{"compound": "HfTiN2", "space_group": "P-6m2", "method": "rSCAN", "remark": "doubtful: it includes the strain energy of another functional's geometry", "E_f [eV atom⁻¹]": -1.9}
{"compound": "indium niobium oxide InNbO2", "space_group": "R-3m", "method": "DFT-PBEsol", "mass density [g/cm^3]": 7.045, "mean NN distance [Å]": 2.328, "unit-cell parameter a [Å]": 2.982, "lattice parameter c [Å]": 22.01, "average distance from the In site to its 6 nearest neighbors [Å]": 2.982}
{"compound": "magnesium zinc oxide Mg2ZnO3", "space_group": "P-3m1", "system": "(0001) plane strained biaxially by +2%, remaining dimensions unchanged", "method": "DFT (LDA)", "frequency of the lowest Γ-point optical mode (negative values denote imaginary frequencies) [1/cm]": 133.3}
{"compound": "Zn3S2Se", "space_group": "I-4m2", "method": "DFT-PBEsol", "volume per atom [A^3/atom]": 20}
{"compound": "Li-Zn compound LiZn", "space_group": "Cmmm", "method": "MACE-MPA-0 (machine-learned potential)", "relative energy vs. Fd-3m ordering [meV atom⁻¹]": 61.19}
{"compound": "ordered Ba0.5Ca0.5TiO3", "space_group": "P4/mmm", "system": "+0.5% (001) biaxial strain", "method": "rigid-ion Morse (force field)", "volume per atom [A^3/atom]": 12}
{"compound": "Ag-Cu-In compound AgCuIn4", "space_group": "I422", "system": "+3% strain along the [001] axis, no transverse cell relaxation", "method": "r2SCAN+D3(BJ)", "near-Fermi-level density of states (DOS, window half-width ≈ 0.2 eV) [states/eV per atom]": 0.382, "uniaxial normal stress (compression negative) [GPa]": 2.167}
{"compound": "Ba4AlSn3", "space_group": "Pmm2", "method": "PET-MAD-S 1.6 (machine-learned potential)", "remark": "without LO-TO splitting", "top zone-centre optical mode [1/cm]": 198}
{"compound": "tetragonal PtS", "system": "-1.5% (100) biaxial strain", "method": "GFN1-xTB (tight binding)", "strain energy per atom [meV atom⁻¹]": 3.891, "average of the two in-plane principal stresses (tension taken as positive) [GPa]": -2.319}
{"compound": "strontium tungsten oxide Sr2WO5", "space_group": "Pnma", "system": "+3% (001) biaxial strain", "method": "MACE-MPA-0 (machine-learned potential)", "strain energy per atom [meV atom⁻¹]": 11.55, "average of the two in-plane principal stresses (tension taken as positive) [GPa]": 2.979}
{"compound": "tetragonal BaTiO3", "space_group": "P4mm", "system": "-1% biaxial strain in the (100) plane", "method": "PBE0", "calculated bandgap energy [eV]": 4.1, "experimental value": "unstrained BaTiO3 (tetragonal, P4mm): band gap = 3.3 eV"}
{"compound": "CuGe2ZrO5", "space_group": "P3m1", "method": "DFT-PBE", "remark": "doubtful: it includes the strain energy of another functional's geometry", "E_f [eV atom⁻¹]": -1.5}
{"compound": "Rb2VCS", "space_group": "P-6m2", "method": "PET-OMat-S (machine-learned potential)", "frequency of the lowest Γ-point optical mode (negative values denote imaginary frequencies) [1/cm]": -38.17}
{"compound": "ruthenium bromide RuBr3", "space_group": "P63/mcm", "system": "+1.2% (0001) biaxial strain", "method": "DFT (LDA)", "near-Fermi-level density of states (DOS, window half-width ≈ 0.2 eV) [states/eV per atom]": 0.664, "strain energy per atom [meV atom⁻¹]": 1.263, "average of the two in-plane principal stresses (tension taken as positive) [GPa]": 0.708}
{"compound": "Si3P4", "space_group": "I-43d", "method": "DFT (LDA)", "frequency of the lowest Γ-point optical mode (negative values denote imaginary frequencies) [1/cm]": 66.68}
{"compound": "LaScBr4Cl2", "space_group": "Pm", "method": "PW91", "conduction-band effective mass [mₑ]": 1.89}